DFT results

Crystal  Space group  Functional  Maximum sphere-projected spin moment [μB]  Energy of the lowest competing magnetic order relative to the lowest altermagnetic order [meV per magnetic atom]
tetragonal Cs₃RhCl₇  P4/mbm  r²SCAN+rVV10  0.58  -4.5